## Cs₂LiInF₆:Cr3+ (3 GPa)
Our DFT code and PySCF (periodic CASCI) results
²E excitation energy: 1.930 eV
E_abs(⁴T_2): 1.875 eV
hν_em: 1.342 eV

## Cs2NaYCl6:Mo³⁺
embedded-cluster CASCI(3,5) on r2SCAN orbitals results
²E excitation energy: 1.274 eV
E_abs(⁴T_2): 2.542 eV
Stokes shift energy of the ⁴T_2 level: 0.593 eV
hν_em: 1.274 eV